Calculated properties

ordered W₀.₇₅Mo₀.₂₅Se₂ (Imm2, orthorhombic), -2% biaxial strain parallel to (010) by GFN1-xTB (tight binding) -> calculated bandgap 1.34 eV